Calculated properties

- amorphous Ga-Zn oxide (Ga:Zn = 1:5), Zn atom (bonded to 4 O; 3.97 Å from the defect) (the higher in coupling of 2 such) at an O vacancy (charge 0; the missing O was bonded to 1 Ga and 3 Zn; nearest metals Zn at 1.4 Å, Zn at 1.8 Å, Zn at 1.9 Å, Ga at 3.0 Å and Zn at 3.4 Å): HSE06 on r2SCAN geometries (remark: such values missed their lab check; a learned potential made the glass; includes a lasting rearrangement of the glass) C_Q(⁶⁷Zn) -12.0 MHz
- superlattice of alternating (001) layers of perovskite CaTiO3 and CaZrO3, 1/1 periodicity in cation planes, mechanically free, P21 space group, pseudocubic axes chosen so that a ≤ b: LDA (remark: not checked against measurements; the cell is polar, so this may be a frozen ferroelectric's response) ionic polarisation using formal charges 4.4 μC cm⁻²
- O2 Ru1 in P4_2/mnm, tetragonal, Cl_{i} diffusion, Cl sitting on an O site, O displaced, slowest direction, in-plane (001): r2SCAN + harmonic transition-state theory (remark: not checked against measurements; run without spin, though r2SCAN would give the crystal moments; one saddle of the network is mostly a move of host atoms, with an assumed prefactor; an unconverged hop may be higher; most of the impurity would be trapped at vacancies, so a measured diffusivity would be lower; reaching this path from the most stable site may cost more) log₁₀ D (D in m²/s) at 100 °C -21.2, log₁₀ D (D in m²/s) at 400 °C -15.1, log₁₀ D (D in m²/s) at 800 °C -12.4, apparent activation energy of the diffusion coefficient at 400 °C 1.00 eV, common logarithm of the diffusion frequency factor D₀ in m²/s at 400 °C -7.7
- lanthanum- and phosphorus-doped TiO2 anatase (1 La and 1 P in place of titanium in 16 formula units), lowest-energy config. found, stress σ = 0, s.g. P1: r2SCAN+rVV10 (remark: not checked against measurements) smallest lattice constant 3.738 angstrom, intermediate lattice parameter 3.868 angstrom, largest of the lattice constants a, b and c 9.800 angstrom, V per formula unit 35.43 Å³, maximum atomic displacement from ideal positions 0.75 angstrom
- amorphous indium-gallium oxide (1:5 In:Ga), Ga atom (bonded to 5 O at 1.83 to 2.26 Å), defect-free, melt-quenched sample 6: r2SCAN with semicore states (remark: such values missed their lab check; a learned potential made the glass) ⁷¹Ga C_Q 25.7 MHz
- amorphous indium-zinc oxide (1:2 In:Zn), O atom (bonded to 4 Zn; 3.92 Å from the defect) at interstitial H (charge +1; as a hydroxyl; nearest metals Zn at 2.3 Å, Zn at 2.5 Å, Zn at 2.5 Å, In at 2.6 Å and Zn at 2.7 Å): r2SCAN (remark: not checked against measurements; a learned potential made the glass; without the cell's charged background, about 0.2 eV higher per unit of positive charge; with the core hole its sign may differ) O 1s binding energy shift in the initial-state approximation, relative to the O mean in the pristine film 0.02 eV, change in the atom's initial-state O 1s binding energy on introducing the defect 0.40 eV
- 4H-SiC, nearest-neighbor Ti_{Si}–Be_{Si} pair, 4H polytype, charge -1, spin 1/2, on the hexagonal site of Si and the quasi-cubic site of Si, about C1 symmetry, nucleus: C with 3 Si at 1.86 Å, with the most spin: r2SCAN on HSE06 geometries spin density integrated over the atom's Voronoi cell 0.535 electrons
- unsupported 6-cation-layer (010) slab cleaved from ferroelectric o-HfO2 (Pca21), polar axis c, 2×1 cell, bare, doped with 2 N for O and 1 O vacancy per 53 Å² cell, dopants in the middle layers: PBEsol on r2SCAN+rVV10 geometries (remark: not checked against measurements; the doped film is only metastable; includes a rearrangement of a face; its sign can depend on which middle layer the dopants took) doping-induced change in the vacuum-level step (face with the higher undoped vacuum level minus face with the lower) -0.01 eV
- amorphous gallium-zinc oxide (1:1 Ga:Zn), O atom (bonded to 1 Ga and 2 Zn; 2.79 Å from the defect) at an O vacancy holding one H (charge -1; as H on metal; the missing O was bonded to 2 Ga and 2 Zn; nearest metals Ga at 1.7 Å, Zn at 2.1 Å, Ga at 2.3 Å, Zn at 2.4 Å and Zn at 2.8 Å): r2SCAN (remark: such values missed their lab check; a learned potential made the glass; it may ionize in a larger cell; metals trap two of the electrons) ¹⁷O NMR quadrupolar coupling parameter C_Q 5.06 MHz, electric field gradient asymmetry parameter 0.56
- amorphous phase of WO3, one Ar atom, at the transition state in the bottleneck of one simulation cell, centered 2.92 Å from the nearest atom of the unperturbed glass, shortest contact Ar···O 2.99 Å: r2SCAN+rVV10 (remark: a learned potential made the glass; its cells are open ones, with large voids) atoms-in-molecules (AIM) charge on argon 0.01 e, displacement of the most displaced atom of the amorphous host 0.14 angstrom, energy cost of deforming the glass 0.02 eV
- tetragonal P42/nmc HfO2 with Y and Mo substituting 6.25% and 3.12% of the cations, respectively, fully relaxed Hf29Y2MoO64 supercell, one special quasi-random structure: LDA (remark: not checked against measurements; the tetragonal cell is distorted, and is tetragonal only on average; the cell is held, and may deform if free) tr(ε∞)/3 5.28
- HI on Si-precovered (15.6 nm⁻²), Si-terminated NiSi2(111), supercell area of 1.15 nm²: r2SCAN+rVV10//rev-vdW-DF2 (remark: the same calculation in rev-vdW-DF2 missed its lab check on clean surfaces; an adsorbed state may be short-lived) adsorption energy E_ads (negative = bound) -0.24 eV, coverage-induced change in adsorption energy from the clean surface (positive if weaker) 0.03 eV